Simulation summary

[GGA-PBEsol] Mg occupying Ti sites at the (131) twin plane in C54 TiSi2, 1.37 nm⁻² solute, setting a < b < c (remark: not checked against measurements): segregation energy from the same sort of site in bulk TiSi2 (negative if bound) (most stable site) = -0.49 eV